{"compound": "LiRuSn4", "space_group": "I4/mcm", "system": "geometry optimized at the r²SCAN level", "method": "HSE06 + Boltzmann transport with a constant mean free path", "remark": "the same calculation in r2SCAN missed its lab check; so anisotropic that a polycrystal's value can lie far from the mean", "295 K ordinary Hall coeff. (low field, B along a, − for electrons, + for holes) [×10⁻¹⁰ m³/C]": 6.59, "low-field ordinary Hall coeff. (295 K, B ∥ c, n-type negative) [×10⁻¹⁰ m³/C]": 16.6, "direction-averaged initial slope dρ_H/dB of the ordinary Hall resistivity at 295 K (negative if electron-like) [×10⁻¹⁰ m³/C]": 9.94}
{"compound": "Ge3Ta5", "space_group": "I4/mcm", "system": "geometry optimized at the r²SCAN level", "method": "r²SCAN + SOC + Boltzmann transport with a constant mean free path", "remark": "the same calculation in r2SCAN missed its lab check; the mean Hall coefficient's sign depends on the scattering that is assumed", "295 K ordinary Hall coeff. (low field, B along a, − for electrons, + for holes) [×10⁻¹⁰ m³/C]": -6.21, "low-field ordinary Hall coeff. (295 K, B ∥ c, n-type negative) [×10⁻¹⁰ m³/C]": -1.15, "direction-averaged initial slope dρ_H/dB of the ordinary Hall resistivity at 295 K (negative if electron-like) [×10⁻¹⁰ m³/C]": -4.53}
{"compound": "B3C2Y2", "space_group": "Cmmm", "system": "r2SCAN-optimized geometry with lattice parameters a < c < b", "method": "LAK + Boltzmann transport with a constant relaxation time", "remark": "the same calculation in r2SCAN missed its lab check on Hall coefficients for a constant mean free path; a component's sign depends on the scattering that is assumed", "295 K ordinary Hall coeff. (low field, B along a, − for electrons, + for holes) [×10⁻¹⁰ m³/C]": 0.371, "ordinary Hall coefficient R0 at 295 K in a weak field parallel to b (negative for electron-like carriers) [×10⁻¹⁰ m³/C]": -0.708, "low-field ordinary Hall coeff. (295 K, B ∥ c, n-type negative) [×10⁻¹⁰ m³/C]": 4.93, "direction-averaged initial slope dρ_H/dB of the ordinary Hall resistivity at 295 K (negative if electron-like) [×10⁻¹⁰ m³/C]": 1.53}
{"compound": "PdTeI", "space_group": "P42/mmc", "system": "r2SCAN structure", "method": "r²SCAN + SOC + Boltzmann transport with a constant relaxation time", "remark": "the same calculation in r2SCAN missed its lab check on Hall coefficients for a constant mean free path; without dispersion, so weakly bound layers or chains may lie too far apart; so anisotropic that a polycrystal's value can lie far from the mean; numerically unsure, as it hardly conducts in one direction", "295 K ordinary Hall coeff. (low field, B along a, − for electrons, + for holes) [×10⁻¹⁰ m³/C]": -1.57, "low-field ordinary Hall coeff. (295 K, B ∥ c, n-type negative) [×10⁻¹⁰ m³/C]": -147, "direction-averaged initial slope dρ_H/dB of the ordinary Hall resistivity at 295 K (negative if electron-like) [×10⁻¹⁰ m³/C]": -50.0}
{"compound": "CaPt5", "space_group": "P6/mmm", "system": "geometry optimized at the r²SCAN level", "method": "r²SCAN + Boltzmann transport with a constant relaxation time", "remark": "this method missed its lab check on Hall coefficients for a constant mean free path; the mean Hall coefficient's sign depends on the scattering that is assumed", "295 K ordinary Hall coeff. (low field, B along a, − for electrons, + for holes) [×10⁻¹⁰ m³/C]": 0.775, "low-field ordinary Hall coeff. (295 K, B ∥ c, n-type negative) [×10⁻¹⁰ m³/C]": 1.99, "direction-averaged initial slope dρ_H/dB of the ordinary Hall resistivity at 295 K (negative if electron-like) [×10⁻¹⁰ m³/C]": 1.18}
{"compound": "PdSc2", "space_group": "Fd-3m", "system": "geometry optimized at the r²SCAN level", "method": "r²SCAN + Boltzmann transport with a constant relaxation time", "remark": "this method missed its lab check on Hall coefficients for a constant mean free path; it has a gap, or nearly one, in some functional, so may be no metal", "normal Hall coefficient at 295 K (low field, negative for n-type conduction) [×10⁻¹⁰ m³/C]": 3.81}
{"compound": "Nb5Ga13", "space_group": "Cmmm", "system": "r2SCAN structure, axes c < a < b", "method": "PBEsol + Boltzmann transport with a constant relaxation time", "remark": "the same calculation in r2SCAN missed its lab check on Hall coefficients for a constant mean free path; so anisotropic that a polycrystal's value can lie far from the mean", "295 K ordinary Hall coeff. (low field, B along a, − for electrons, + for holes) [×10⁻¹⁰ m³/C]": 2.15, "ordinary Hall coefficient R0 at 295 K in a weak field parallel to b (negative for electron-like carriers) [×10⁻¹⁰ m³/C]": 8.30, "low-field ordinary Hall coeff. (295 K, B ∥ c, n-type negative) [×10⁻¹⁰ m³/C]": 4.53, "direction-averaged initial slope dρ_H/dB of the ordinary Hall resistivity at 295 K (negative if electron-like) [×10⁻¹⁰ m³/C]": 5.00}
{"compound": "NbPRu", "space_group": "Pnma", "system": "crystal structure from r2SCAN, cell edges b, a, c in order of increasing length", "method": "LAK + Boltzmann transport with a constant relaxation time", "remark": "the same calculation in r2SCAN missed its lab check on Hall coefficients for a constant mean free path; so anisotropic that a polycrystal's value can lie far from the mean", "295 K ordinary Hall coeff. (low field, B along a, − for electrons, + for holes) [×10⁻¹⁰ m³/C]": -0.825, "ordinary Hall coefficient R0 at 295 K in a weak field parallel to b (negative for electron-like carriers) [×10⁻¹⁰ m³/C]": -9.69, "low-field ordinary Hall coeff. (295 K, B ∥ c, n-type negative) [×10⁻¹⁰ m³/C]": -11.8, "direction-averaged initial slope dρ_H/dB of the ordinary Hall resistivity at 295 K (negative if electron-like) [×10⁻¹⁰ m³/C]": -7.43}